First-principles data

Within r2SCAN, ordered InP0.8Sb0.2 in R3m is found to have an atomic volume of 27.5 A^3/atom.